r2SCAN meta-GGA gives the (10-1) Hf15OsO32 surface [P1, No. 1] a surface energy γ of 1.47 J/m².
r2SCAN+U gives Ca6Ti5H4O14 [P1] (no spin) a density ρ of 3.45 g/cc.
r2SCAN meta-GGA gives Li2Sr3CaY2Mg10N12 [C2/m, No. 12] a net magnetization of 0.00 Bohr magnetons per atom.
r2SCAN meta-GGA predicts that the (101) germanium disulfide surface [I-42d, No. 122] has a surface energy γ of 0.55 J/m².
r2SCAN+rVV10 predicts that Zn4In3GaAs4Te4 [P1, No. 1] has a shallow-donor binding energy in the hydrogenic effective-mass approximation of 5.4 meV, an aB* of a hydrogen-like donor of 102.7 Å and an ε_static (point-charge screening) of 13.1.
r2SCAN meta-GGA predicts that a neutral O vacancy in La7Sc8ThO24 [P1, No. 1] has a vacancy-induced change in total magnetic moment of 0.00 μ_B.
r2SCAN+rVV10 predicts that Hf3TiGe7TcF32 [P1, No. 1] has a bulk modulus B of 24 GPa.
r2SCAN+rVV10 gives RhPd3ZnIn3 [Fd-3m, No. 227] a net magnetization of 0.00 Bohr magnetons per atom.
r2SCAN meta-GGA gives the (111) Y2BiScS6 surface [Ibca, No. 73] an ionisation energy of 5.93 eV.
r2SCAN meta-GGA predicts that LaAg5In [Pnma, No. 62] has a formation energy of -0.25 eV/atom.
r2SCAN meta-GGA predicts that the (001) Ba2Ag2ZnO2Se2 surface [Cmce, No. 64] has a surface energy γ of 0.66 J/m².
r2SCAN+rVV10 predicts that CsBiO3 [P63/mmc] has a computed band gap of 1.70 eV.
r2SCAN meta-GGA predicts that hexagonal Mn3Sn has a modulus of rigidity (G) of 48 GPa and an E-modulus of 120 GPa.
an optimally tuned hybrid (PBE-based) predicts that Cs6RbSiAs7S15 [P1, No. 1] has a SR exact-exchange weight from optimal tuning of 30.4 % and a mean-square spread of the Wannier orbital chosen for optimal tuning of 2.55 Å².
r2SCAN meta-GGA gives the (011) orthorhombic strontium orthosilicate surface a surface energy γ of 0.94 J/m².
HSE06 hybrid DFT predicts that Lu15RuW8O48 [P2, No. 3] has a computed band gap of 2.61 eV.